Computed values

At the RPBE on r2SCAN geometries level, Bi substituting for Ir at the (111) coherent twin boundary in Ir (Fm-3m, No. 225) (remark: not checked against measurements) shows a segregation energy at the site closest to the fault plane (negative = bound) of -0.120 eV. According to HSE06 on r2SCAN geometries (VASP), silicon replacing carbon at the intrinsic stacking fault on the (111) plane in SiC (F-43m, No. 216) (charge state 0) (remark: not checked against measurements) has a segregation energy at the site closest to the fault plane (negative = bound) of -0.007 eV and a segregation energy at the lowest-energy site near the fault (negative = bound) of -0.018 eV. At the BEEF-vdW on rescaled rev-vdW-DF2 geometries level, Pt replacing one Ni atom in the topmost atomic layer of the Ni-terminated (100) surface of δ-Ni2Si (axis convention b < a < c) (remark: the same calculation in rev-vdW-DF2 missed its lab check on pure metals; run without spin, though it may be magnetic) shows a segregation energy relative to the equivalent site 4.4 Å below the surface (negative if this site is favored) of -0.39 eV. At the RPBE on r2SCAN geometries level, Fe substituting for Ni at the (110) antiphase boundary in NiAl (Pm-3m, No. 221) (fault vector 1/2[1-11], slid laterally off the ideal configuration) (remark: not checked against measurements) shows a segregation energy at the site closest to the fault plane (negative = bound) of 0.159 eV and a segregation energy at the lowest-energy site near the fault (negative = bound) of 0.000 eV.